Computed values

| Crystal | Space group | Case | Functional | Remark | Result |
|---|---|---|---|---|---|
| Cl-terminated Ge(100)-(2×1), one Cl per dimer atom | - | etch step Cl2(g) → Cl (on its neighbour Ge) + Cl (on the site's own Ge), with the surface's Ge-Ge (the named bond) parted (the first reaction of Cl2 near the Ge-Ge back bond of (*Ge)2GeCl2; once the site has reacted with 1 Cl2), 1.28 nm² cell | transition-state theory on r2SCAN+rVV10 | this method missed its lab check on barriers; another bond may react more easily; includes the strain of a crowded layer | common logarithm of the reaction frequency per free site in s⁻¹ at 25 °C, gas supplied at 1 Torr -1.3; common logarithm of the reaction frequency per free site in s⁻¹ at 250 °C, gas supplied at 1 Torr 0.4; common logarithm of the reaction frequency per free site in s⁻¹ at 600 °C, gas supplied at 1 Torr 1.4; log10 of the rate coefficient in s⁻¹ for crossing the activation barrier from the adsorbed state, 25 °C 4.9; log10 of the rate coefficient in s⁻¹ for crossing the activation barrier from the adsorbed state, 250 °C 7.8 |
| vacancy-compensated Sr-doped Pca2₁ ZrO2, Sr on 3.12% of cation sites and vacancies on 1.56% of O sites | - | (111) film at -1% biaxial strain, one quasi-random Zr31SrO63 cell, single domain, axis 1 the long one and 3 along the polarization as counted from fluorite | LDA | not checked against measurements | piezoelectric charge constant d33,f of a clamped film, perpendicular to the film plane -3.29 pm/V |
| a free-standing (011) film of 8 cation layers cut from polar orthorhombic (Pca21) ZrO2 | - | polar axis c, with 1 × (NH2⁻ added on the positive face and H⁺ added on the negative face) per 38 Å² cell | r2SCAN+rVV10 | not checked against measurements; sensitive to the arrangement of H | vacuum-level shift on going from the negatively to the positively polarised face 0.84 eV |
| amorphous SiO2 with 4.1 OH per nm² | - | reaction C5H9O2* + H2O → tBuCOOH + OH* at a full inhibitor layer of pivalic acid (bound by tBuCOOH + OH* → C5H9O2* + H2O; 2.8 per nm²), 1.45 nm² cell, gas at 10 Pa | transition-state theory on optB88-vdW//r2SCAN+rVV10 | r2SCAN+rVV10 missed its lab check on layers' densities and losses; a higher saddle may lie on the way; one patch of a glass that a learned potential made; the loss may only thin the layer; the slab has a lower form | log10 of net reaction events per site per second at 150 °C, disregarding competing reactions -3.2; log10 of net reaction events per site per second at 250 °C, disregarding competing reactions -2.5; log10 of net reaction events per site per second at 350 °C, disregarding competing reactions -2.0; log10 of net reaction events per site per second at 450 °C, disregarding competing reactions -1.7 |
| additional aluminum atom in the amorphous TaB2 matrix | - | relaxed from the largest voids, mean over sites | RPBE on r2SCAN geometries | not checked against measurements; a learned potential made the glass; the glass settled further at some sites | insertion energy relative to bulk Al 0.51 eV |
| perovskite-type BaTiO3 in which germanium replaces 1 of the titanium atoms in 8 formula units | - | stress-free, space group R3m, pseudocubic axes a ≤ b ≤ c, single domain at 0 K and fixed strain | r2SCAN+rVV10 with PBEsol's Born charges and ε∞ | this method missed its lab check; the cell is polar, so this may be a frozen ferroelectric's response | smallest principal component of the static permittivity tensor 48.0; median eigenvalue of the static permittivity tensor εs 75.8; largest principal static dielectric constant 75.8 |
| zinc blende GaN with Sr on 16.7% of the cation sites and Zr on 16.7% of the cation sites | - | stress-free, one quasi-random Ga32Sr8Zr8N48 cell | HSE06 on r2SCAN+rVV10 geometries | this method missed its lab check | computed band gap (counting any defect levels) 2.41 eV |
| the reaction CH2NH* → CHNH* + H* on Si-terminated hexagonal MoSi2(10-11) | - | - | optB88-vdW//rev-vdW-DF2 | the same calculation in rev-vdW-DF2 missed its lab check | activation energy (Ea) relative to the adsorbed reactant state 1.08 eV; TS energy vs. gas-phase reactant -1.02 eV |
| reaction IrCp(CO)2* → Ir(CO)2* + (Cp)* on Ir(211) | - | - | r2SCAN+rVV10//rev-vdW-DF2 | the same calculation in rev-vdW-DF2 missed its lab check; the barrier may be too low, as DFT didn't follow the whole path; it probably has a faster way to split; an earlier saddle may be higher; the top lies below the separated reactants or products | TS energy vs. gas-phase reactant -5.56 eV |
| diamond(111), with one H on each top C atom | - | band of the Mo-Cl stretch of Cl bonded to Mo (mixed with the skeletal bend at Mo bonded to C, Cl and two O; one mode per cell) at the reacting site after the step C-H* + MoO2Cl2 → C-MoO2Cl* + HCl, 0.9 nm² cell | GGA-PBEsol | the product may have lower forms | average length of the bonds undergoing the stretching vibration 2.274 Å |
| Si0.5Ge0.5(100)-(2×1), with one H on each dimer atom | - | etch step (*Ge)(*GeH)(*Si)SiH + H2O(g) → (*GeH)(*Si)SiH(OH) + *GeH (H2O breaking the Si-Ge back bond), at the Si that starts bonded to H at 1.49, Si at 2.36, Ge at 2.40 and Ge at 2.45 Å, whose 2.40 Å bond breaks, 1.22 nm² cell | HSE06-D3(BJ)//r2SCAN+rVV10 | its k-points omit Γ, so the gap may be too wide; one random arrangement of the alloy | computed initial thin-slab band gap including surface states 2.07 eV; E_HOMO − E_vac of the slab before reaction -5.26 eV; lowest unoccupied level of the slab relative to the vacuum level before reaction -3.19 eV; computed band gap of the thin slab at the transition state, including surface states 1.93 eV; computed electronic gap of the thin slab model with surface-bound products, counting surface states 2.18 eV |
| the gas-phase dissociative electron attachment e⁻ + As(SH) → As + SH⁻ | - | - | PBE0-D3(BJ)//ωB97X-D3(BJ) | not checked against measurements | 0 K thermochemical limit for the reaction 0.40 eV |
| gaseous SnCl2(py)⁻ | - | doublet, anion of: dichloro(pyridine)tin | ωB97X-D3(BJ) | - | stockholder (Hirshfeld) charge on Sn 0.23 e; Hirshfeld net atomic charge on each chlorine -0.37 e; Hirshfeld charge on the pyridine ligand -0.50 e; Hirshfeld Nα − Nβ for the Sn atom 0.02; Hirshfeld ρs per Cl atom 0.01; Hirshfeld spin population on the pyridine ligand 0.97 |
| gas-phase dipolar dissociation e⁻ + RuBr(CO)4 → RuBr(CO)3⁻ + CO⁺ + e⁻ | - | - | r2SCAN-D4//ωB97X-D3(BJ) | not checked against measurements | 0 K thermochemical limit for the reaction 12.16 eV |
| Si3N4 | P63/m | β-Si3N4-type structure, in tension along [10-11], other stresses relaxed | r²SCAN | - | Si-N bond length (most elongated bond of this type) under a tensile strain of 12.5% 1.833 Å; Si-N bond length (most elongated bond of this type) under a tensile strain of 15% 1.865 Å; Si-N bond length (most elongated bond of this type) under a tensile strain of 17.5% 1.903 Å; Si-N bond length (most elongated bond of this type) under a tensile strain of 20% 1.949 Å; Si-N bond length (most elongated bond of this type) under a tensile strain of 22.5% 2.005 Å; Si-N bond length (most elongated bond of this type) under a tensile strain of 24% 2.075 Å |
| Ni2In3 | P-3m1, #164 | - | TASK | not checked against measurements | (ρ₀λ)_a, constant mean free path 13.1 ×10⁻¹⁶ Ω m²; (ρ₀λ)_c, constant mean free path 20.1 ×10⁻¹⁶ Ω m²; directionally averaged resistivity–mean free path product, constant-λ approximation 14.8 ×10⁻¹⁶ Ω m² |
| dissociation of adsorbed CHC(CH)N into adsorbed CHCCH and N on Mo(111) | - | - | rev-vdW-DF2 | - | d(C–N) at the transition state for the bond being cleaved 1.97 Å; ν_imag of the transition state (magnitude, slab frozen) 344 cm^-1; net atomic Bader charges summed over the adsorbate in the transition state -2.37 e; E_ZPE(TS) − E_ZPE(IS) -0.07 eV |
| single gas-phase pair of neutral N and W atoms | - | lowest electronic state found, relative to the separate atoms | scalar-relativistic LDA | not checked against measurements | potential energy of interaction with the atoms 0.5 Å apart 766.1 eV; potential energy of interaction with the atoms 0.6 Å apart 419.7 eV; potential energy of interaction with the atoms 0.7 Å apart 234.5 eV |
| single Si vacancy in the near-interface region of SiO2 on (110)-oriented Si | - | 8.6 Å into the Si from interface 1, at a site bonded to 4 Si | TASK | one site in one model; shallow levels aren't counted | stable charge state q for EF = EV (Si) 0.00 e; thermodynamically stable charge state for EF at the Si CBM -2 e |
| HF-assisted Si-O hydrolysis step in aqueous etching of SiO2 (modeled by the SiF3-OSiH3 cluster) | - | 3 further explicit waters, etchant at 1 mol/L, associative path | PBE0-D3(BJ)/SMD//B3LYP-D4 | this method missed its lab check | overall free-energy barrier ΔG‡ (25 °C, largest climb from the reactants or any earlier minimum, even an off-pathway one) 49.2 kJ/mol; per-bond log10 TST rate (rate in s⁻¹) for 1 M etchant at T = 25 °C 4.2 |
| hydroxyl-bearing (111) face of In2O3 (bixbyite structure) with 3.4 OH per nm² in bridging sites | - | band of the O-H stretch of OH bonded to three In (one mode per cell) at the reacting site before the step O-H* + MoO2Cl2 → O-MoO2Cl* + HCl, 1.8 nm² cell | rev-vdW-DF2 | - | average length of the bonds undergoing the stretching vibration 0.974 Å |
| bare monoclinic HfO2(-111) | - | one impact of a neutral 15 eV Ar atom, incident along the normal, aimed at a point 0.1 Å from the highest Hf atom, on a line that passes 1.69 Å from O at the top and 0.10 Å from Hf 0.9 Å below the top, slab at 0 K, depths below the host's highest atom, negative above it | r2SCAN molecular dynamics | one trajectory, not a mean | nearest-neighbor distance of the projectile at t = 1.3 fs 3.92 Å; nearest-neighbor distance of the projectile at t = 8.9 fs 3.35 Å; nearest-neighbor distance of the projectile at t = 16.6 fs 2.81 Å; nearest-neighbor distance of the projectile at t = 24.3 fs 2.35 Å; nearest-neighbor distance of the projectile at t = 32.7 fs 1.87 Å; nearest-neighbor distance of the projectile at t = 38.4 fs 1.71 Å |
| a-SiBCN (8 at.% H, Si28B24N54C8H10 supercell) | - | reaction B-C + NH3 → B-NH2 + H-C of one molecule with one B-C bond, mean over 3 typical bonds | r2SCAN+rVV10 | this method missed its lab check on reaction energies; the glass is a bond-switching model; this glass's gap and easiest reactions may be those of defects | product-state energy with the free molecule plus empty glass as the zero of energy (negative = more stable) -0.18 eV |
| diamond cubic Si | - | substitutional platinum impurity complexed with a substitutional arsenic impurity, charge -1, spin 1, about C3v symmetry, nucleus: Si with 3 Si at 2.34 to 2.36 Å and 1 As at 2.37 Å, 3.88 Å from the atom with the most spin, mean of 3 alike | PBEsol on HSE06 geometries | the ground state is unsure; sensitive to the k-mesh | spin-up minus spin-down electron count in the atom's Voronoi cell 0.019 electrons |